Simulation summary

[PBEsol] VO2(R), (100) facet, 4.5 Å film: surface formation energy = 0.83 J m⁻²
[r²SCAN] (010) AgBi2Se3Cl surface (P21/m), 8.2 Å film: calculated band gap = 1.05 eV
[MS1] Sr2MgTeO6 (C2/m): calculated largest eigenvalue gap in the neighborhood of the Fermi level = 3.500 eV, calculated energy gap between occupied and unoccupied states = 3.500 eV
[HSE06] MgIrGe (P4/nmm), (100) surface, 8.2 Å film: average DOS within approximately ±0.2 eV of the Fermi level = 0.301 states/eV per atom
[HSE06] Zr6V5BiC2 (Cm), close pair (remark: doubtful: it includes the strain energy of another functional's geometry): pair association energy (negative favors association) = -0.117 eV
[r²SCAN] Hf2Ti2CN3 (P4/mmm), neutral hafnium-on-titanium antisite defect, 32-atom cell: average outward displacement of the defect's nearest neighbors = 0.021 angstrom, largest displacement magnitude among host-lattice atoms = 0.040 angstrom
[vdW-DF-C09] Al3PO7 (R3m), neutral aluminum vacancy, 33-atom cell: total spin magnetic moment of the cell = 3 μ_B, largest single-site spin moment (m_max) = 0.653 μ_B
[r²SCAN] CdPbP2 (I-42d): ΔEf = 0.02 eV atom⁻¹
[N12-SX] Rb2HfF6 (P-3m1): calculated band gap = 9.76 eV
[r²SCAN] Mn2NiAl3 (P4/mmm), (101) surface, 8.0 Å film: ⟨dNN⟩ = 2.538 angstrom, film thickness t from the outermost nuclear positions = 7.158 angstrom, minimum distance between any two atoms = 2.425 angstrom
[HSE06] Ag6CdHg2Sn3S6Se6 (P1): calculated density = 5.679 g/cm3, ⟨dNN⟩ = 2.489 angstrom, a-axis lattice constant = 7.468 angstrom, length of lattice vector b = 8.288 angstrom, lattice parameter c = 11.11 angstrom, Hg–neighbour distance averaged over the 4 closest atoms = 2.644 angstrom
[PET-OMat-S (machine-learned potential)] Ca3La5Se8 (R-3m), neutral lanthanum vacancy (site 3 of 3), 32-atom cell, from the pure elements: E_form = 1.53 eV